Simulation summary

Q: What does time-dependent LDA give for Cs2IrOCl5 (space group I4mm)?
A: The main peak position of the TDDFT energy-loss function is 22.6 eV.

Q: What does r2SCANh give for BaSrTi2O6 (space group P4/mmm)?
A: The ΔH_f is -3.45 eV/atom.